DFT results

DFT (PBEsol) run on KBSe3 (Cc) finished: density = 3.80 g/cm3